At the PET-MAD-S 1.6 (machine-learned potential) level, IrSbTe (P2_1/c) shows a lowest ω_opt(Γ) (< 0 if imaginary) of 79.26 cm⁻¹.
At the vdW-DF-cx level, HgKN3O6 (R3) shows a lowest ω_opt(Γ) (< 0 if imaginary) of 69.65 cm⁻¹.
At the HSE12s level, InTiZn (P6_3/mmc) shows a lowest ω_opt(Γ) (< 0 if imaginary) of 48.85 cm⁻¹.
According to MACE-MPA-0 (machine-learned potential), W2PtAl3 (R-3m) has a lowest ω_opt(Γ) (< 0 if imaginary) of -82.53 cm⁻¹.